Calculated properties

Calculations on Li2MnF5 [C2/c] with DFT-PBEsol yield a largest spin moment on one atom of 3.312 μB.